DFT results

Task: estimate the r2SCAN result for the (11-20) surface of Sc2SbS in R-3m (9.5 Å thin film).
Answer: mean nearest-neighbour (NN) spacing 2.633 Å, height difference between the highest and lowest nuclei in the film 8.452 Å and smallest interatomic separation 2.516 Å

Task: estimate the HSE06 result for Ti3ZrO8 in Cm.
Answer: formation energy per atom -3.33 eV/atom

Task: estimate the HISS result for the (100) surface of Fr2AgAuCl6 in I4/mmm (14.5 Å film).
Answer: ionization potential (IP) 7.41 eV

Q: What does r2SCAN give for the (11-20) surface of ZnHg2MgS4 in R3m (8.0 Å thin film)?
A: The electron affinity χ is 4.29 eV.

Task: estimate the r²SCAN+rVV10 result for GaNi2Mg in P4/mmm.
Answer: formation energy per atom -0.28 eV/atom

Task: estimate the r2SCAN result for Al7Ti4Ge in C2 (far configuration).
Answer: lattice constant a 5.566 Å, unit-cell parameter b 24.23 Å, cell parameter along the c axis 5.568 Å and minimum Ge–Ge separation 4.806 Å

Task: estimate the MS-PBEl result for SnFe3Hf2 in P6_3/mmc.
Answer: density of states within about 0.4 eV of the Fermi energy 0.552 states/eV per atom, spin polarisation near the Fermi level -9.21 % and largest local spin magnetic moment μ_spin 1.944 Bohr magnetons

Q: What does r2SCAN give for Ir3Ca5O12 in P-62m?
A: The bulk modulus B_0 is 137 GPa.

Task: estimate the r²SCAN+rVV10 result for the (0001) surface of Co in R-3m (14.7 Å film).
Answer: WF 4.66 eV
Measurements on Co (P63/mmc) find a work function of 5.2 eV (single crystal, (0001) face, angle-resolved photoemission).

Task: estimate the SevenNet-0 (machine-learned potential) result for the (100) surface of Ni8Ti in I4/mmm (14.9 Å thin film).
Answer: surface energy 2.15 J m⁻²

Q: What does DD-PBE0 give for a neutral Y-on-Sb antisite in YPb2SbO6 in C2/m (40-atom cell)?
A: The calculated largest gap near E_F is 1.865 eV, the calculated ε(lowest unoccupied) − ε(highest occupied) is 1.109 eV, the total spin magnetic moment of the cell is 2 Bohr magnetons and the largest local spin magnetic moment μ_spin is 0.354 Bohr magnetons.

Task: estimate the MN15 result for a neutral phosphorus-on-indium antisite defect in Al4InPAs4 in Imm2 (supercell of 50 atoms) (remark: doubtful).
Answer: calculated largest gap near E_F 1.809 eV